When the Si–vacancy complex (Si_Al–V_Al) in aluminum nitride (charge 0, spin 1, about C1 symmetry, nucleus: N with 3 Al at 1.81 to 1.82 Å, 3.4 Å from the atom with the most spin) is calculated with DFT-HSE06, the principal ¹⁴N hyperfine value (smallest in size) is 2.67 MHz, the principal ¹⁴N hyperfine value (middle in size) is 3.11 MHz, the principal ¹⁴N hyperfine value (largest in size) is 13.8 MHz and the core-polarization part of the isotropic ¹⁴N hyperfine coupling is -3.73 MHz.